1. (110)-oriented Mn18Be8AlSi27 surface in P4mm, NM calculation: r2SCAN meta-GGA surface energy per unit area 2.04 J/m2
2. VCrMn4Co6B6 in Pm, (30-1) surface: r2SCAN meta-GGA surface energy per unit area 3.15 J/m2
3. (010)-oriented TcRu3 surface in Pmmn: r2SCAN meta-GGA surface energy per unit area 2.76 J/m2
4. (100)-oriented Na3VH6 surface in P2_1/c: r²SCAN+rVV10 surface energy per unit area 0.48 J/m2
5. (110)-oriented B2 RuSi surface: r2SCAN meta-GGA surface energy per unit area 1.68 J/m2
6. Mo3N20 in I41/amd, (301) surface: r2SCAN meta-GGA surface energy per unit area 0.23 J/m2
7. (102)-oriented WO2 surface in Pnma: r2SCAN meta-GGA surface energy per unit area 0.70 J/m2
8. (110)-oriented FeCo2Zn surface in Fm-3m: r2SCAN meta-GGA surface energy per unit area 2.12 J/m2